DFT results

Compound & System & Theory & Remark & Summed infrared intensity of their stretches (before the step, field normal to the surface) [km/mol] \\
\hline
otherwise H-saturated Si(110) surface & those unreacted Si-H bonds that were held in place (7 per cell) around the step PH3(g) → PH2* + H* (at two bonded surface atoms (bare Ge and bare Ge)), simulation cell of 1.3 nm² & finite-field PBEsol & not checked against measurements; each bond is taken as a local mode & 48 \\
α-cristobalite SiO$_{2}$(101) with a single-silanol density of 4.9 nm⁻² & those unreacted O-H bonds that were held in place (3 per cell) around the step O-H* + SiPh(OMe)3 → O-SiPh(OMe)2* + MeOH, simulation cell of 1.6 nm² & finite-field PBEsol & not checked against measurements; another conformer than in r2SCAN+rVV10; each bond is taken as a local mode & 23 \\